First-principles data

Crystal & Symmetry & Theory & DOS within ~0.4 eV of EF [states/eV per atom] & Spin polarisation in the vicinity of the Fermi level [%] & Largest single-site spin moment (m_max) [Bohr magnetons] \\
\hline
PrCo2B2 & I4/mmm & PBEsol+U & 0.419 & 3.78 & 2.008 \\